When Nb3W2 (R-3m, rhombohedral) is calculated with vdW-DF3-opt2, the volume is 17 Å³/atom.